First-principles data

We ran rev-vdW-DF2 on a neutral Zr-on-Ir antisite in IrPtSi2Zr2 in Pmn2_1 (supercell size: 24 atoms) and found that its density of states within about 0.4 eV of the Fermi energy is 0.496 states/eV per atom.
We ran MS2 on HgMgPd2Sr in F222 and found that its density of states within about 0.4 eV of the Fermi energy is 0.362 states/eV per atom.
When Mo3N4Ru in P-6m2 is calculated with r2SCAN+D3(BJ), the density of states within about 0.4 eV of the Fermi energy is 0.537 states/eV per atom.
When AlRu4TaTi2 in R3m is calculated with HSE12, the density of states within about 0.4 eV of the Fermi energy is 0.030 states/eV per atom.
We ran DFT (PBEsol) on P substituting for O in CuO in P42/mmc (25% P) and found that its density of states within about 0.4 eV of the Fermi energy is 0.320 states/eV per atom.
When Ag7Co9 in P3m1 is calculated with DFT (PBEsol), the density of states within about 0.4 eV of the Fermi energy is 0.850 states/eV per atom, the spin polarization around the Fermi energy is -60.32 % and the largest on-site spin moment is 1.807 Bohr magnetons.
When VCu5 in P2/m is calculated with DFT-LDA, the density of states within about 0.4 eV of the Fermi energy is 0.786 states/eV per atom, the spin polarization around the Fermi energy is 22.27 % and the largest on-site spin moment is 1.483 Bohr magnetons.
When SrNiO3 (strontium nickelate) in Pm-3m is calculated with HSE06 hybrid DFT (remark: doubtful), the density of states within about 0.4 eV of the Fermi energy is 0.260 states/eV per atom and the largest on-site spin moment is 1.034 Bohr magnetons.